Within r2SCAN, La2Ir4GeAs3 in P-4m2, No. 115 is found to have a La 5d partial density of states at the Fermi level per eV per La atom of 0.69, a La 4f partial density of states at the Fermi level per eV per La atom of 0.12, an Ir 5d partial density of states at the Fermi level per eV per Ir atom of 0.46, a Ge 4s partial density of states at the Fermi level per eV per Ge atom of 0.076, a Ge 4p partial density of states at the Fermi level per eV per Ge atom of 0.33 and an As 4s partial density of states at the Fermi level per eV per As atom of 0.049.

LaBiO3 in P2_1/m, No. 11 was studied in r2SCAN, where its modulus of the bismuth nuclear quadrupole coupling e²Qq/h equals 507 MHz and its highest NQR transition frequency for Bi equals 81.5 MHz.